[r2SCAN meta-GGA] Zn2Mn3N (No. 213): quadrupole coupling size (Zn) = 2.30 MHz, highest NQR line (Zn) = 0.685 MHz, field gradient Vzz (N) = 0.83 ×10²¹ V/m², field gradient's asymmetry (N) = 0.75, quadrupole coupling size (N) = 0.413 MHz, highest NQR line (N) = 0.387 MHz